Calculated properties

When TiSiC2 (P3m1) (+3% biaxial strain in the (0001) plane) is calculated with DFT (PBEsol) (remark: doubtful), the orientationally averaged effective hole mass (harmonic average) is 1.694 m0.

When InAlO₃ (R3m) is calculated with DFT (PBE) (remark: doubtful), the orientationally averaged effective hole mass (harmonic average) is 1.540 m0.